Calculated properties

Formula, Space group, System, Method, on-site IFC of Hf (softest axis) [eV/Å²], Hf self-force constant in the principal direction of intermediate stiffness [eV/Å²], on-site force constant of Hf along the stiffest direction [eV/Å²]
MgO, Fm-3m, "Hf on Mg's site, charge +1, 1 unpaired electron", hybrid DFT (HSE06), 24.1, 25.8, 25.8